First-principles data

Calculations on YRuIrP2 (I-4m2, no. 119) with DFT (r2SCAN) yield a per-atom electron population of the occupied Y(4d) states of 2.2, a band center ε_4d − EF of occupied Y states of -3.58 eV, a per-atom electron population of the occupied Ru(4d) states of 7.4, a band center ε_4d − EF of occupied Ru states of -3.30 eV, a per-atom electron population of the occupied Ir(5d) states of 8.0 and a band center ε_5d − EF of occupied Ir states of -4.21 eV.
Calculations on BiScIrO6 (P-31c, no. 163) with DFT (r2SCAN) yield a per-atom electron population of the occupied Bi(6s) states of 1.8, a band center ε_6s − E_VBM of occupied Bi states of -8.76 eV, a per-atom electron population of the occupied Bi(6p) states of 1.2, a band center ε_6p − E_VBM of occupied Bi states of -4.75 eV, a per-atom electron population of the occupied Sc(3d) states of 1.2 and a band center ε_3d − E_VBM of occupied Sc states of -3.81 eV.
With DFT (r2SCAN), we obtain for Na4EuGe2S6 (C2, no. 5) a per-atom electron population of the occupied Eu(5d) states of 1.3, a per-atom electron population of the occupied Eu(4f) states of 6.9, a band center ε_4f − E_VBM of occupied Eu states of -0.05 eV, a per-atom electron population of the occupied Ge(4s) states of 1.2, a band center ε_4s − E_VBM of occupied Ge states of -11.40 eV and a per-atom electron population of the occupied Ge(4p) states of 2.3.
Calculations on NiAs2O6 (P-31m, no. 162) with r2SCAN+U yield a per-atom electron population of the occupied O(2p) states of 5.0 and a band center ε_2p − E_VBM of occupied O states of -3.03 eV.
With r2SCAN+rVV10, we obtain for Rb2CdCl2F2 (I4/mmm, no. 139) a per-atom electron population of the occupied Rb(4p) states of 6.0, a band center ε_4p − E_VBM of occupied Rb states of -8.00 eV, a per-atom electron population of the occupied Cd(4d) states of 10, a band center ε_4d − E_VBM of occupied Cd states of -5.76 eV, a per-atom electron population of the occupied Cl(3p) states of 5.7 and a band center ε_3p − E_VBM of occupied Cl states of -0.66 eV.
With DFT (r2SCAN), we obtain for Rh6In2C (P4/mmm) a per-atom electron population of the occupied Rh(4d) states of 8.2, a band center ε_4d − EF of occupied Rh states of -2.54 eV, a per-atom electron population of the occupied In(5s) states of 1.1, a band center ε_5s − EF of occupied In states of -6.61 eV, a per-atom electron population of the occupied In(5p) states of 2.0 and a band center ε_5p − EF of occupied In states of -3.71 eV.
Calculations on CsPu(SO4)2 (R-3, no. 148) with r2SCAN+U yield a per-atom electron population of the occupied S(3p) states of 1.2, a band center ε_3p − E_VBM of occupied S states of -7.92 eV, a per-atom electron population of the occupied O(2p) states of 4.8 and a band center ε_2p − E_VBM of occupied O states of -4.59 eV.
With r2SCAN+rVV10, we obtain for C18H10Cl2O2 (P-1, no. 2) a per-atom electron population of the occupied Cl(3p) states of 5.1 and a band center ε_3p − E_VBM of occupied Cl states of -2.68 eV.
With DFT (r2SCAN), we obtain for Fr2SiO2(OH)2 (P-1) a per-atom electron population of the occupied H(1s) states of 0.4, a band center ε_1s − E_VBM of occupied H states of -7.00 eV, a per-atom electron population of the occupied Si(3p) states of 1.0, a band center ε_3p − E_VBM of occupied Si states of -4.01 eV, a per-atom electron population of the occupied O(2p) states of 5.2 and a band center ε_2p − E_VBM of occupied O states of -2.43 eV.
Calculations on CsRbNiI4 (P21/m, no. 11) with r2SCAN+U+rVV10 yield a per-atom electron population of the occupied I(5p) states of 5.6 and a band center ε_5p − E_VBM of occupied I states of -1.16 eV.
With DFT (r2SCAN), we obtain for KCr5Se8 (C2/m, no. 12) a per-atom electron population of the occupied K(3p) states of 6.0, a band center ε_3p − E_VBM of occupied K states of -14.63 eV, a per-atom electron population of the occupied Cr(3d) states of 4.7, a band center ε_3d − E_VBM of occupied Cr states of -2.37 eV, a per-atom electron population of the occupied Se(4p) states of 4.7 and a band center ε_4p − E_VBM of occupied Se states of -3.04 eV.
Calculations on C18H17IO3 (P21) with r2SCAN+rVV10 yield a per-atom electron population of the occupied C(2p) states of 2.7, a band center ε_2p − E_VBM of occupied C states of -5.66 eV, a per-atom electron population of the occupied H(1s) states of 0.7, a band center ε_1s − E_VBM of occupied H states of -6.17 eV, a per-atom electron population of the occupied O(2p) states of 4.5 and a band center ε_2p − E_VBM of occupied O states of -5.03 eV.
Calculations on La2MgCoAl (P4/mmm, no. 123) with DFT (r2SCAN) yield a per-atom electron population of the occupied La(5d) states of 2.4, a band center ε_5d − EF of occupied La states of -1.91 eV, a per-atom electron population of the occupied La(4f) states of 0.2, a band center ε_4f − EF of occupied La states of -1.37 eV, a per-atom electron population of the occupied Co(3d) states of 8.0 and a band center ε_3d − EF of occupied Co states of -2.03 eV.
Calculations on Ba2GeSi (Amm2) with DFT (r2SCAN) yield a per-atom electron population of the occupied Si(3p) states of 3.5 and a band center ε_3p − EF of occupied Si states of -2.20 eV.
Calculations on NiRuP4 (P2/m, no. 10) with DFT (r2SCAN) yield a per-atom electron population of the occupied Ni(3d) states of 8.7, a band center ε_3d − EF of occupied Ni states of -3.47 eV, a per-atom electron population of the occupied Ru(4d) states of 7.3, a band center ε_4d − EF of occupied Ru states of -3.45 eV, a per-atom electron population of the occupied P(3p) states of 3.4 and a band center ε_3p − EF of occupied P states of -4.50 eV.
Calculations on Ca2NiZn4Ga3 (P-4m2, no. 115) with DFT (r2SCAN) yield a per-atom electron population of the occupied Ga(4p) states of 3.4 and a band center ε_4p − EF of occupied Ga states of -2.56 eV.